Task: estimate the r²SCAN+rVV10 result for a film of trigonal Te(10$\bar{1}$0) on orthorhombic CsS(011).
Answer: work of interfacial separation 0.356 J/m2, shortest distance across the interface 3.13 Å and dipole-induced potential shift at the interface 1.45 eV

Task: estimate the r²SCAN+rVV10 result for a film of monoclinic TaAs$_2$(20$\bar{1}$) on cubic SrF$_2$(111), coincidence cell 2 (remark: this method failed a lab check: work of separation).
Answer: work of interfacial separation 0.516 J/m2

Q: What does r²SCAN+rVV10 give for I41/amd Sn(101) on Im-3m Ra(110)?
A: The work of interfacial separation is 1.53 J/m2, the shortest distance across the interface is 3.49 Å and the work function of Sn minus that of Ra is 2.11 eV.

Q: What does r²SCAN+rVV10 give for Fm-3m PbSe(110) on Fd-3m ZnGa2O4(110), fit 2?
A: The work of interfacial separation is 0.772 J/m2, the shortest distance across the interface is 2.35 Å and the dipole-induced potential shift at the interface is -0.338 eV.

Q: What does r²SCAN+rVV10 give for a film of tetragonal BaO$_2$(001) on B1 CdO(100)?
A: The work of interfacial separation is 0.599 J/m2, the shortest distance across the interface is 2.70 Å and the dipole-induced potential shift at the interface is -0.424 eV.

Task: estimate the r²SCAN+rVV10 result for a film of hexagonal MoTe$_2$(0001) on tetragonal Ag$_2$BaGeS$_4$(110).
Answer: work of interfacial separation 0.431 J/m2, shortest distance across the interface 2.75 Å and dipole-induced potential shift at the interface -0.403 eV

Task: estimate the r²SCAN+rVV10 result for Fm-3m MgO(100) on I4/mmm CaO2(001).
Answer: work of interfacial separation 0.467 J/m2, shortest distance across the interface 2.67 Å and dipole-induced potential shift at the interface -0.106 eV

Q: What does r²SCAN+rVV10 give for Im-3m Ta(110) on R-3c AlF3(01-12) (remark: this method failed a lab check: work of separation)?
A: The work of interfacial separation is 0.984 J/m2.

Task: estimate the r²SCAN+rVV10 result for Cu(001) in contact with corundum-type Al$_2$O$_3$(01$\bar{1}$2) (remark: this method failed a lab check: a work of adhesion's change between two substrates).
Answer: work of separation (WoS) 1.16 J/m2, interfacial work of adhesion (bounded above by 2γ of the metal) 1.16 J/m2 and wetting angle 115 °
In the lab, Cu on Al2O3 shows a work of adhesion of 0.49 J/m² (liquid metal, at metal's melting point).

Task: estimate the r²SCAN+rVV10 result for a film of rhombohedral Ni$_3$Se$_2$(01$\bar{1}$2) on high-temperature BaSiO$_3$(001) (remark: this method failed a lab check: work of separation).
Answer: work of interfacial separation 0.344 J/m2

Q: What does r²SCAN+rVV10 give for a film of SnSe(010) [Cmcm] on cubic BaSnO$_3$(100), coincidence cell 2?
A: The work of interfacial separation is 0.859 J/m2, the shortest distance across the interface is 2.18 Å and the dipole-induced potential shift at the interface is 0.124 eV.

Q: What does r²SCAN+rVV10 give for a film of trigonal Te(10$\bar{1}$0) on TiO$_2$(110) [P4$_2$/mnm], coincidence cell 2?
A: The work of interfacial separation is 0.262 J/m2, the shortest distance across the interface is 2.85 Å and the dipole-induced potential shift at the interface is -0.546 eV.

Task: estimate the r²SCAN+rVV10 result for a film of orthorhombic BaSiN$_2$(010) on cubic KCl(110).
Answer: work of interfacial separation 0.414 J/m2, shortest distance across the interface 2.91 Å and dipole-induced potential shift at the interface -0.787 eV

Task: estimate the r²SCAN+rVV10 result for a film of cubic ScSb(100) on tetragonal BaMoO$_4$(001) (remark: this method failed a lab check: work of separation).
Answer: work of interfacial separation 0.972 J/m2

Task: estimate the r²SCAN+rVV10 result for Pnma SrCaGe(001) on P21/c ZnAs2(100).
Answer: work of interfacial separation 0.954 J/m2, shortest distance across the interface 2.47 Å and dipole-induced potential shift at the interface -1.47 eV

Q: What does r²SCAN+rVV10 give for a film of antifluorite Ir$_2$P(110) on antifluorite Rh$_2$P(110), coincidence cell 2?
A: The work of interfacial separation is 4.65 J/m2, the shortest distance across the interface is 2.38 Å and the work function of Ir$_2$P minus that of Rh$_2$P is 0.261 eV.